compound; space group; system; theory; remark; result
gaseous GaBr2(SMe2); -; name: dibromo(dimethyl sulfide)gallium; ωB97M-V//ωB97X-D3(BJ); not checked against measurements; adiabatic electron affinity (AEA) 2.69 eV
F + Ir system (two neutral atoms in free space); -; lowest electronic state found, head-on collision, by centre-of-mass energy; scalar-relativistic r²SCAN; not checked against measurements; "minimum internuclear distance at a collision energy of 1000 eV 0.503 Å; minimum internuclear distance at a collision energy of 3000 eV 0.3432 Å"
Si2N2O; Cmc21; oxygen-vacancy pair (O_N–V_Si), charge 0, spin 1/2, about C1 symmetry, nucleus: O with 2 Si at 1.63 Å, part of the defect, 3.92 Å from the atom with the most spin; r²SCAN on HSE06 geometries; in a test radical the isotropic part was over 25% off the all-electron value; "isotropic hyperfine interaction with the oxygen-17 nucleus -0.14 MHz; ¹⁷O axial hyperfine parameter b with A∥ = a + 2b -0.14 MHz"
Cu(111) (clean surface); -; "reaction [C2H5O]* + RuCp2 → C5H5* + [C2H5O]Ru(C5H5) (RuCp2 = bis(cyclopentadienyl)ruthenium) at a full inhibitor layer of ethanol (bound by EtOH → C2H5O* + ½ H2; 4.7 per nm²), 1.48 nm² cell, gas at 10 Pa"; transition-state theory on rev-vdW-DF2//r²SCAN+rVV10; "not checked against measurements; a lower path may exist; an inhibitor lifts off the surface, over an unknown barrier; from a constrained structure, not a true saddle; the true top may be higher; with estimated vibrations"; log10 k_fwd (k_fwd in s⁻¹, adsorbed reactant) at 250 °C -14.8
one added water molecule (whole or as two hydroxyls) in amorphous Ga-Zn oxide (Ga:Zn = 5:1); -; at a site beside a void where it rests at charge 0 as two hydroxyls, with O bonded to Ga at 1.97 Å, Ga at 2.08 Å, Ga at 2.11 Å, and O bonded to Ga at 1.86 Å, Ga at 2.15 Å, Fermi level at the conduction band minimum, against water vapour; HISS; "a learned potential made the glass; not checked against measurements, and a related check on crystals missed; without dispersion; one site in one model"; energy of formation for charge state 0 -0.14 eV
anatase TiO2 with 1 Al for Ti and 1 Sb for Ti in 16 formula units; -; lowest arrangement found, stress-free, space group Pmm2, the ideal anatase cell's axes a ≤ b, single domain at 0 K and fixed strain; PBEsol; the same calculation in r2SCAN+rVV10 missed its lab check; "secant permittivity along b between ±1 MV/cm 51.3; P(1 MV/cm) − P(0) along b 4.45 μC cm⁻²; b-axis energy storage density (ESD) at 1 MV/cm 2.22 J/cm³"
the reaction Co(acac)2* + O* → Co(CH3C(O)CHC(CH2)O)(acac)* + OH* on Co(0001); -; acac: acetylacetonate; r²SCAN+rVV10//rev-vdW-DF2; "this method puts whole depositions too far uphill; its magnetic state may differ from rev-vdW-DF2's"; surface reaction energy ΔE, each adsorbate in its own cell -0.24 eV
gaseous VCl2⁺; -; triplet, cation of: vanadium dichloride; ωB97X-D3(BJ); -; zero-point energy 0.069 eV
the aqueous cleavage of the Si-C bond of Si(OH)2F-CH3 (a cluster model of a low-k organosilicate) by HF2⁻; -; 3 further explicit waters, etchant at 1 mol/L, direct path with no adduct; r²SCAN-D4/SMD//B3LYP-D4; this method missed its lab check; "ΔG of the reactant complex vs. separated reactants (25 °C) 1.3 kJ/mol; Gibbs energy of the transition state relative to the separated reactants (Si-F forms, Si-C breaks and H transfer, 25 °C) 126.7 kJ/mol; ΔG of the product complex vs. separated reactants (25 °C) -103.5 kJ/mol"
isolated Mn atom on TiN(111) precovered with 1 ML of NH at the next-layer N positions; -; unreacted with the surface; r²SCAN+rVV10; "this method missed its lab check; an idealized termination"; E_bind vs. free atom (> 0 if bound) 2.28 eV
amorphous In-Ga-O with In:Ga = 2:1; -; "Ga atom (neighbours O at 1.82, 1.82, 1.83 and 1.95 Å; nearest metal In at 3.08 Å), defect-free, quenched sample 2"; r2SCAN; "not checked against measurements; a learned potential made the glass"; initial-state Ga 1s core-level binding energy shift relative to the Ga average in the defect-free film -0.02 eV
amorphous SiO2 surface at a coverage of 4.1 OH per nm²; -; "Cl atom (bonded to Ta; Cl-Ta 2.33 Å; one of 4 alike) of intact adsorbed TaCl5, coverage 0.69 per nm²"; r²SCAN ΔSCF on r²SCAN+rVV10 geometries; "its lab check passed, but had no case like this; one small patch, and a learned potential made the glass; the surface is metastable, as it has a lower form"; Cl 2p3/2 binding energy (referenced to the vacuum level of the adsorbate-free surface, calibrated to one measured line) 204.52 eV